Computed values

Ba2CoN2 (I4/mmm), (001) surface, 12.7 Å thick by DFT (r2SCAN) => mean density of states in a window of roughly ±0.2 eV centred on EF 0.197 states/eV per atom, near-EF spin polarization 71.28 %, largest on-site spin moment 2.137 μ_B
Li2CrO2F (P-3m1) by WC (remark: not the ground state) => largest on-site spin moment 2.385 μ_B
GaAl7As8 (Amm2), mercury substituting for aluminum (site 4 of 4), substituted fraction x = 1/21 by DFT (r2SCAN) => calculated largest Eg near the Fermi energy 1.626 eV, calculated HOMO-LUMO gap 0.000 eV
Ti2Co2Cu (P4/mbm) by DFT (PBEsol) => E_form -0.26 eV/atom
Ba2SrNBi (P2/m), S substituting for Bi, 1 in 6 by BEEF-vdW => calculated HOMO-LUMO gap 0.000 eV
SnGe5Si8 (R3m), neutral tin-on-germanium antisite defect (site 1 of 5), 42-atom supercell, referenced to the pure elements by DFT (PBEsol) => defect formation enthalpy ΔHf 0.41 eV
chalcopyrite AgInSe2, sodium substituting for silver, substituted fraction x = 1/8 by PBEsol0 => calculated largest Eg near the Fermi energy 1.636 eV, calculated HOMO-LUMO gap 1.636 eV; vs experiment: undoped AgInSe2 (I-42d): band gap = 1.18 eV
Pb6SSe4Te (P1), neutral sulfur-on-lead antisite defect (next to 6 Se), cell size N_atoms = 36 by hybrid DFT (HSE06) => calculated largest Eg near the Fermi energy 0.352 eV, calculated HOMO-LUMO gap 0.223 eV, total spin magnetic moment of the cell 2 μ_B, largest on-site spin moment 0.629 μ_B